First-principles data

Calculations on the (101) facet of tetragonal VWGe4 (P4/mmm, tetragonal) (9.1 Å slab) with DFT-HSE06 yield a theoretical band-gap energy of 0.0 eV.
With DFT-HSE06, we obtain for monoclinic Ag2SO3 (P2_1/c, monoclinic) a theoretical band-gap energy of 3.8 eV. Experiment gives it an optical gap of 3.31 eV (powder, UV-vis diffuse reflectance).